Computed values

magnesium scandium selenide (space group I-42d) was studied in r2SCAN, where its m_e* equals 0.92 m₀. Ti₂VO₅ (space group C2/c) was studied in r2SCAN+U, where its electron effective mass m_n* (density of states) equals 2.1 m₀, its electron effective density of states (Nc) at room temperature equals 7.8e+19 cm^-3, its energy offset of the next same-spin conduction band equals 0.04 eV, its hole effective mass m_h* equals 14 m₀, its hole DOS effective mass equals 12 m₀ and its effective density of states at the valence band edge at room temperature equals 1e+21 cm^-3. Within r2SCAN+rVV10, LaAgTeSe (space group P2₁/c) is found to have an electron effective mass m_n* (density of states) of 0.47 m₀, an electron effective density of states (Nc) at room temperature of 8.1e+18 cm^-3, an energy separation to the next conduction band of 0.80 eV, a hole effective mass m_h* of 0.48 m₀, a hole DOS effective mass of 0.54 m₀ and an effective density of states at the valence band edge at room temperature of 9.9e+18 cm^-3. Within r2SCAN+rVV10, NaTaOCl₄ (space group C2) is found to have a m_e* of 1.50 m₀.